Calculated properties

compound & symmetry & case & method & result \\
\hline
KNaSe$_2$O$_7$ & P-1 & - & DD-r2SCANH with spin-orbit coupling & minimum direct energy gap less the fundamental gap with the dielectric-dependent hybrid DD-r²SCANH 0.02 eV \\
Sr16MgZn7P16 & P1 & - & HSEsol & calculated band gap with SOC 1.51 eV; D$_{calc}$ 3.99 g/cc; formation energy with respect to competing phases 1 meV per atom \\
ZrTaN$_3$ & Ibca & - & r²SCAN & ΔH$_f$ -1.54 eV per atom \\
HfGa & Pbcm & compare: structure & LDA against the same structure & ΔE (LDA) relative to the lower-lying structure reported for this attempt 13 meV per atom \\